Within PET-OMat-S (machine-learned potential), the (110) surface of ScHfP2 [I41/amd] (9.2 Å film) is found to have an E_surf of 1.53 J m⁻².

a (110)-oriented Ni3Rb2S4 surface [Fmmm, orthorhombic] (t_film = 5.0 Å) was studied in HISS (remark: doubtful: it includes the strain energy of another functional's geometry), where its E_surf equals 0.81 J m⁻².

Within vdW-DF3-opt2, a (100)-oriented Mo2WNb surface [Immm, orthorhombic] (t_film = 9.5 Å) (remark: doubtful: it includes the strain energy of another functional's geometry) is found to have an E_surf of 3.76 J m⁻².

Within DFT-r2SCAN, the (100) surface of LaPdSn2 [Cmcm] (4.5 Å film) is found to have an E_surf of 0.91 J m⁻².

Within DFT-r2SCAN, a (110)-oriented Ir3Hf2Mg surface [P4/mmm, tetragonal] (t_film = 4.4 Å) is found to have an E_surf of 1.85 J m⁻².

The (010) surface of Al2PN [Cm] (10.4 Å film) was studied in PET-MAD-S 1.6 (machine-learned potential), where its E_surf equals 0.99 J m⁻².

a (001)-oriented Ga2La5 surface [C2/c, monoclinic] (t_film = 8.7 Å) was studied in DFT-r2SCAN (remark: doubtful: it includes the strain energy of another functional's geometry), where its E_surf equals 0.83 J m⁻².

a (010)-oriented AgCs2Cl7 surface [I4/mmm, tetragonal] (t_film = 3.8 Å) was studied in DFT-r2SCAN, where its E_surf equals 0.13 J m⁻².